La2 O2 S1 Te1 (space group Aem2, No. 39) by GGA-PBE => mean distance from Te to its nearest neighbour 2.473 Å
Ge4 S3 Sn4 Te9 (space group P1, No. 1) by rVV10 => mean distance from Te to its nearest neighbour 2.650 Å